* SiO₂/Si(110), Si dangling bond (backed by three Si, a centre of the Pb family) near the interface, 0.9 Å into the Si from interface 1, total charge 0, reaction: Si• + H2S → Si-SH + H: r²SCAN (remark: one path at one site in one model; the bonds that change differ from those named; the released atom ends up bonded, not free; the products have a lower arrangement; not checked against measurements) ΔE_FS vs. DB⁰ + H₂S(g) 0.39 eV